At the r²SCAN level, Sr2HfNbO6 (space group P4/mmm) shows a bulk modulus B_0 of 181 GPa.

According to SCAN, IrCo (space group R-3m) (-2.4% biaxial strain in the (0001) plane) has an electronic density of states near the Fermi level (within about 0.4 eV) of 1.019 states/eV per atom and a maximum atom-resolved spin moment of 1.802 μ_B.

According to revPBE, cubic AuInCr4Se8 (space group F-43m, #216) (remark: doubtful: it includes the strain energy of another functional's geometry) has a ΔH_f of -0.45 eV per atom.

At the PET-OMat-S (machine-learned potential) level, monoclinic In2AlGaAs4 (space group Pm, #6) ((010)-plane biaxial strain: +0.75%) shows a strain energy per atom of 1.056 meV/atom and a mean in-plane stress (negative in compression) of 0.828 GPa.